Relaxed structures from a DFT study of AlI2 adsorbed on Al/Cu-terminated θ-CuAl2(101)

They can include metastable forms and reference structures, such as a clean host or a free molecule. Learned potentials proposed many of the starting structures, and made any amorphous part.

A slab (Al49Cu24I2), relaxed in rev-vdW-DF2 with the first 30 atoms held:
75
Lattice="12.0884 0 0 -3.0221 11.6434 0 0 0 22.5" pbc="T T F"
Al 3.979 2.763 6
Al 10.023 2.763 6
Al 0.957 6.644 6
Al 7.001 6.644 6
Al -2.065 10.525 6
Al 3.979 10.525 6
Cu 0 1.254 6.348
Cu 6.044 1.254 6.348
Cu 3.022 5.135 6.348
Cu 9.066 5.135 6.348
Cu 0 9.016 6.348
Cu 6.044 9.016 6.348
Al 0.957 3.626 6.696
Al 7.001 3.626 6.696
Al 3.979 7.507 6.696
Al 10.023 7.507 6.696
Al 0.957 11.388 6.696
Al 7.001 11.388 6.696
Al 2.065 1.235 7.896
Al 8.11 1.235 7.896
Al -0.957 5.116 7.896
Al 5.088 5.116 7.896
Al 2.065 8.997 7.896
Al 8.11 8.997 7.896
Cu 3.022 3.607 8.244
Cu 9.066 3.607 8.244
Cu 0 7.488 8.244
Cu 6.044 7.488 8.244
Cu 3.022 11.369 8.244
Cu 9.066 11.369 8.244
Al 5.058 2.072 8.577
Al 11.11 2.071 8.591
Al 2.057 5.97 8.603
Al 8.085 5.966 8.588
Al -0.978 9.841 8.586
Al 5.077 9.85 8.59
Al 0.946 3.575 9.73
Al 7.008 3.56 9.725
Al 3.998 7.474 9.748
Al 0.968 11.316 9.738
Al 10.036 7.447 9.758
Al 7.016 11.329 9.767
Cu 9.065 2.045 10.149
Cu -0.018 5.927 10.139
Cu 9.055 9.805 10.148
Cu 2.995 2.052 10.166
Cu 6.018 5.929 10.151
Cu 3.011 9.806 10.15
Al 0.948 0.507 10.529
Al 7.046 0.474 10.5
Al 3.974 4.378 10.474
Al 10.042 4.371 10.504
Al 0.965 8.256 10.504
Al 7.003 8.258 10.519
Al 5.069 1.964 11.566
Al 8.083 5.882 11.615
Al 5.053 9.763 11.649
Al 11.118 2.011 11.681
Al 1.99 5.863 11.678
Al -1.004 9.75 11.655
Cu 3.039 0.415 11.995
Cu 9.11 0.431 12.047
Cu 0.01 4.309 12.021
Cu 6.093 4.279 11.986
Cu 3.034 8.192 12.03
Cu 9.092 8.183 12.034
Al 7.742 2.512 12.34
Al 4.646 6.382 12.294
Al 1.652 10.277 12.345
Al 1.772 2.657 12.353
Al -1.354 6.392 12.358
Al 7.72 10.279 12.35
Al 5.309 4.506 14.192
I 3.172 3.133 14.941
I 6.66 5.056 16.237

A slab (Al49Cu24I2), relaxed in rev-vdW-DF2 with the first 30 atoms held:
75
Lattice="12.0884 0 0 -3.0221 11.6434 0 0 0 22.5" pbc="T T F"
Al 3.979 2.763 6
Al 10.023 2.763 6
Al 0.957 6.644 6
Al 7.001 6.644 6
Al -2.065 10.525 6
Al 3.979 10.525 6
Cu 0 1.254 6.348
Cu 6.044 1.254 6.348
Cu 3.022 5.135 6.348
Cu 9.066 5.135 6.348
Cu 0 9.016 6.348
Cu 6.044 9.016 6.348
Al 0.957 3.626 6.696
Al 7.001 3.626 6.696
Al 3.979 7.507 6.696
Al 10.023 7.507 6.696
Al 0.957 11.388 6.696
Al 7.001 11.388 6.696
Al 2.065 1.235 7.896
Al 8.11 1.235 7.896
Al -0.957 5.116 7.896
Al 5.088 5.116 7.896
Al 2.065 8.997 7.896
Al 8.11 8.997 7.896
Cu 3.022 3.607 8.244
Cu 9.066 3.607 8.244
Cu 0 7.488 8.244
Cu 6.044 7.488 8.244
Cu 3.022 11.369 8.244
Cu 9.066 11.369 8.244
Al 5.079 2.089 8.603
Al 11.108 2.085 8.587
Al 2.045 5.96 8.587
Al 8.099 5.969 8.589
Al -0.979 9.833 8.59
Al 5.059 9.834 8.578
Al 7.02 3.593 9.748
Al 3.99 7.435 9.739
Al 0.947 11.335 9.731
Al 7.009 11.322 9.725
Al 0.97 3.566 9.759
Al 10.038 7.449 9.767
Cu 3.005 2.045 10.139
Cu -0.011 5.923 10.148
Cu 9.065 9.807 10.149
Cu 9.04 2.047 10.151
Cu 6.033 5.925 10.151
Cu 2.996 9.813 10.166
Al 0.977 0.488 10.505
Al 6.997 0.496 10.474
Al 3.988 4.374 10.504
Al 10.026 4.376 10.519
Al 7.045 8.237 10.501
Al 0.949 8.269 10.528
Al 11.106 2 11.613
Al 8.076 5.882 11.648
Al 5.068 9.726 11.57
Al 5.013 1.981 11.678
Al 2.019 5.87 11.654
Al -0.969 9.772 11.679
Cu 3.034 0.426 12.022
Cu 9.115 0.399 11.985
Cu 0.026 4.301 12.034
Cu 6.056 4.311 12.03
Cu 3.039 8.179 11.997
Cu 9.109 8.193 12.047
Al 7.668 2.501 12.295
Al 4.674 6.396 12.345
Al 7.74 10.274 12.34
Al 1.669 2.51 12.358
Al -1.345 6.397 12.351
Al 1.774 10.415 12.357
Al 8.34 0.633 14.196
I 3.191 10.914 14.957
I 9.712 1.197 16.223

A slab (Al49Cu24I2), relaxed in rev-vdW-DF2 with the first 30 atoms held:
75
Lattice="12.0884 0 0 -3.0221 11.6434 0 0 0 22.5" pbc="T T F"
Al 3.979 2.763 6
Al 10.023 2.763 6
Al 0.957 6.644 6
Al 7.001 6.644 6
Al -2.065 10.525 6
Al 3.979 10.525 6
Cu 0 1.254 6.348
Cu 6.044 1.254 6.348
Cu 3.022 5.135 6.348
Cu 9.066 5.135 6.348
Cu 0 9.016 6.348
Cu 6.044 9.016 6.348
Al 0.957 3.626 6.696
Al 7.001 3.626 6.696
Al 3.979 7.507 6.696
Al 10.023 7.507 6.696
Al 0.957 11.388 6.696
Al 7.001 11.388 6.696
Al 2.065 1.235 7.896
Al 8.11 1.235 7.896
Al -0.957 5.116 7.896
Al 5.088 5.116 7.896
Al 2.065 8.997 7.896
Al 8.11 8.997 7.896
Cu 3.022 3.607 8.244
Cu 9.066 3.607 8.244
Cu 0 7.488 8.244
Cu 6.044 7.488 8.244
Cu 3.022 11.369 8.244
Cu 9.066 11.369 8.244
Al 5.065 2.071 8.59
Al 11.102 2.072 8.577
Al 2.042 5.966 8.587
Al 8.101 5.97 8.603
Al 5.067 9.841 8.587
Al -0.967 9.85 8.589
Al 0.965 3.56 9.724
Al 6.99 3.573 9.731
Al 10.042 7.474 9.749
Al 7.011 11.317 9.739
Al 3.992 7.447 9.759
Al 0.972 11.33 9.767
Cu 3.021 2.044 10.149
Cu 6.027 5.926 10.139
Cu 3.011 9.804 10.148
Cu 9.04 2.051 10.165
Cu -0.026 5.929 10.15
Cu 9.055 9.806 10.151
Al 1 0.475 10.5
Al 6.994 0.506 10.529
Al 3.998 4.37 10.505
Al 10.019 4.377 10.474
Al 0.959 8.257 10.519
Al 7.011 8.255 10.504
Al 11.111 1.964 11.57
Al 2.039 5.882 11.613
Al -0.991 9.763 11.649
Al 5.075 2.009 11.678
Al 8.036 5.863 11.678
Al 5.041 9.751 11.654
Cu 3.065 0.431 12.047
Cu 9.083 0.417 11.998
Cu 0.048 4.279 11.983
Cu 6.056 4.307 12.022
Cu 3.048 8.183 12.034
Cu 9.079 8.192 12.03
Al 1.695 2.512 12.341
Al -1.398 6.381 12.294
Al 7.696 10.277 12.344
Al 7.816 2.651 12.357
Al 4.69 6.39 12.358
Al 1.677 10.279 12.351
Al -0.727 4.513 14.195
I 9.236 3.155 14.963
I 0.659 5.081 16.211

A slab (Al49Cu24I2), relaxed in rev-vdW-DF2 with the first 30 atoms held:
75
Lattice="12.0884 0 0 -3.0221 11.6434 0 0 0 22.5" pbc="T T F"
Al 3.979 2.763 6
Al 10.023 2.763 6
Al 0.957 6.644 6
Al 7.001 6.644 6
Al -2.065 10.525 6
Al 3.979 10.525 6
Cu 0 1.254 6.348
Cu 6.044 1.254 6.348
Cu 3.022 5.135 6.348
Cu 9.066 5.135 6.348
Cu 0 9.016 6.348
Cu 6.044 9.016 6.348
Al 0.957 3.626 6.696
Al 7.001 3.626 6.696
Al 3.979 7.507 6.696
Al 10.023 7.507 6.696
Al 0.957 11.388 6.696
Al 7.001 11.388 6.696
Al 2.065 1.235 7.896
Al 8.11 1.235 7.896
Al -0.957 5.116 7.896
Al 5.088 5.116 7.896
Al 2.065 8.997 7.896
Al 8.11 8.997 7.896
Cu 3.022 3.607 8.244
Cu 9.066 3.607 8.244
Cu 0 7.488 8.244
Cu 6.044 7.488 8.244
Cu 3.022 11.369 8.244
Cu 9.066 11.369 8.244
Al 5.069 2.083 8.6
Al 11.118 2.087 8.573
Al 2.031 5.951 8.613
Al 8.088 5.961 8.586
Al 5.071 9.84 8.597
Al -0.979 9.857 8.585
Al 10.009 7.481 9.711
Al 0.963 3.555 9.778
Al 7.015 3.586 9.754
Al 3.985 7.441 9.759
Al 0.968 11.326 9.757
Al 7.014 11.332 9.754
Cu 3.011 2.035 10.142
Cu 9.036 2.05 10.138
Cu 6.018 5.926 10.147
Cu 3.006 9.805 10.149
Cu -0.037 5.901 10.189
Cu 9.044 9.815 10.16
Al 1.02 0.463 10.479
Al 7.018 0.487 10.493
Al 3.967 4.372 10.507
Al 10.012 4.374 10.499
Al 0.961 8.248 10.504
Al 6.999 8.259 10.492
Al 11.146 1.952 11.516
Al 8.062 5.889 11.639
Al 5.035 9.755 11.64
Al 5.002 1.983 11.674
Al 2.016 5.874 11.672
Al -1.011 9.728 11.669
Cu 3.047 0.393 12.039
Cu 9.141 0.446 12.047
Cu 6.033 4.319 12.025
Cu 3.04 8.184 12.035
Cu 9.047 8.204 12.039
Cu -0.013 4.287 12.124
Al 1.698 2.488 12.333
Al 7.601 2.486 12.305
Al -1.352 6.515 12.272
Al 4.684 6.407 12.354
Al 7.665 10.224 12.38
Al 1.661 10.258 12.35
Al 9.47 1.608 14.108
I 10.682 3.977 14.58
I 9.187 0.521 16.353

A slab (Al49Cu24I2), relaxed in rev-vdW-DF2 with the first 30 atoms held:
75
Lattice="12.0884 0 0 -3.0221 11.6434 0 0 0 22.5" pbc="T T F"
Al 3.979 2.763 6
Al 10.023 2.763 6
Al 0.957 6.644 6
Al 7.001 6.644 6
Al -2.065 10.525 6
Al 3.979 10.525 6
Cu 0 1.254 6.348
Cu 6.044 1.254 6.348
Cu 3.022 5.135 6.348
Cu 9.066 5.135 6.348
Cu 0 9.016 6.348
Cu 6.044 9.016 6.348
Al 0.957 3.626 6.696
Al 7.001 3.626 6.696
Al 3.979 7.507 6.696
Al 10.023 7.507 6.696
Al 0.957 11.388 6.696
Al 7.001 11.388 6.696
Al 2.065 1.235 7.896
Al 8.11 1.235 7.896
Al -0.957 5.116 7.896
Al 5.088 5.116 7.896
Al 2.065 8.997 7.896
Al 8.11 8.997 7.896
Cu 3.022 3.607 8.244
Cu 9.066 3.607 8.244
Cu 0 7.488 8.244
Cu 6.044 7.488 8.244
Cu 3.022 11.369 8.244
Cu 9.066 11.369 8.244
Al 5.063 2.081 8.577
Al 11.126 2.091 8.603
Al 2.049 5.954 8.583
Al 8.062 5.951 8.602
Al -0.985 9.837 8.581
Al 5.088 9.873 8.58
Al 3.967 7.496 9.678
Al 0.968 11.319 9.735
Al 0.979 3.57 9.786
Al 7.006 3.555 9.766
Al 10.032 7.44 9.755
Al 7.018 11.332 9.766
Cu -0.023 5.923 10.137
Cu 3.018 9.815 10.135
Cu 9.054 2.049 10.158
Cu 3.003 2.053 10.171
Cu 6.011 5.917 10.203
Cu 9.048 9.792 10.153
Al 0.979 0.448 10.475
Al 7.06 0.466 10.483
Al 3.966 4.397 10.469
Al 10.034 4.378 10.51
Al 0.955 8.287 10.489
Al 7.003 8.254 10.509
Al 5.071 1.929 11.571
Al 11.062 1.986 11.639
Al 2.02 5.999 11.581
Al 8.074 5.865 11.651
Al -1.003 9.734 11.651
Al 5.04 9.736 11.685
Cu 3.06 0.377 12.004
Cu 9.095 0.402 12.045
Cu 3.027 8.245 12.023
Cu 9.091 8.171 12.039
Cu 0.065 4.334 12.068
Cu 6.026 4.265 12.074
Al 1.57 2.323 12.329
Al 4.699 6.546 12.276
Al 7.696 2.461 12.35
Al -1.354 6.391 12.36
Al 7.701 10.25 12.35
Al 1.681 10.289 12.362
Al 1.763 4.548 13.886
I 4.522 4.633 14.475
I 0.827 4.9 16.198

A slab (Al49Cu24I2), relaxed in rev-vdW-DF2 with the first 30 atoms held:
75
Lattice="12.0884 0 0 -3.0221 11.6434 0 0 0 22.5" pbc="T T F"
Al 3.979 2.763 6
Al 10.023 2.763 6
Al 0.957 6.644 6
Al 7.001 6.644 6
Al -2.065 10.525 6
Al 3.979 10.525 6
Cu 0 1.254 6.348
Cu 6.044 1.254 6.348
Cu 3.022 5.135 6.348
Cu 9.066 5.135 6.348
Cu 0 9.016 6.348
Cu 6.044 9.016 6.348
Al 0.957 3.626 6.696
Al 7.001 3.626 6.696
Al 3.979 7.507 6.696
Al 10.023 7.507 6.696
Al 0.957 11.388 6.696
Al 7.001 11.388 6.696
Al 2.065 1.235 7.896
Al 8.11 1.235 7.896
Al -0.957 5.116 7.896
Al 5.088 5.116 7.896
Al 2.065 8.997 7.896
Al 8.11 8.997 7.896
Cu 3.022 3.607 8.244
Cu 9.066 3.607 8.244
Cu 0 7.488 8.244
Cu 6.044 7.488 8.244
Cu 3.022 11.369 8.244
Cu 9.066 11.369 8.244
Al 5.058 2.072 8.578
Al 11.109 2.071 8.59
Al 2.057 5.97 8.603
Al 8.086 5.966 8.587
Al -0.977 9.842 8.587
Al 5.077 9.85 8.59
Al 0.946 3.573 9.731
Al 7.009 3.56 9.725
Al 3.999 7.474 9.749
Al 0.967 11.317 9.74
Al 10.036 7.447 9.759
Al 7.016 11.33 9.767
Cu 9.065 2.045 10.149
Cu -0.017 5.926 10.14
Cu 9.055 9.804 10.148
Cu 2.996 2.051 10.165
Cu 6.019 5.928 10.15
Cu 3.011 9.806 10.151
Al 0.949 0.506 10.529
Al 7.044 0.475 10.501
Al 3.975 4.377 10.474
Al 10.043 4.369 10.505
Al 0.966 8.255 10.504
Al 7.003 8.257 10.519
Al 5.066 1.964 11.57
Al 8.084 5.881 11.613
Al 5.054 9.763 11.649
Al 11.118 2.009 11.679
Al 1.992 5.863 11.678
Al -1.003 9.751 11.653
Cu 3.038 0.417 11.998
Cu 9.109 0.431 12.048
Cu 0.012 4.306 12.022
Cu 6.092 4.279 11.985
Cu 3.034 8.191 12.03
Cu 9.092 8.182 12.034
Al 7.738 2.511 12.341
Al 4.647 6.382 12.295
Al 1.652 10.277 12.344
Al 1.772 2.651 12.358
Al -1.354 6.39 12.358
Al 7.721 10.279 12.351
Al 5.323 4.513 14.197
I 3.195 3.153 14.957
I 6.703 5.087 16.215
